Computed values

transition-state theory on r2SCAN+rVV10 gives tricarbonyl(1,3-cyclohexadiene)ruthenium adsorbed on a full inhibitor layer of bis(dimethylamino)dimethylsilane (bound by SiMe2(NMe2)2 + H* → SiC4H12N* + C2H7N; 2.1 per nm²) on amorphous SiO₂ surface bearing 4.1 OH groups per nm² (1.45 nm² cell) (remark: not checked against measurements; one patch of a glass that a learned potential made; the slab has a lower form; with estimated vibrations) a kB T² d ln k_des/dT for molecular desorption at 250 °C of 0.62 eV, a log10 A (s⁻¹), molecular desorption, 250 °C of 18.1, a common logarithm of k_des in s⁻¹ for the molecularly adsorbed species leaving intact at 150 °C of 10.6, a common logarithm of k_des in s⁻¹ for the molecularly adsorbed species leaving intact at 250 °C of 12.1 and a common logarithm of k_des in s⁻¹ for the molecularly adsorbed species leaving intact at 350 °C of 13.0.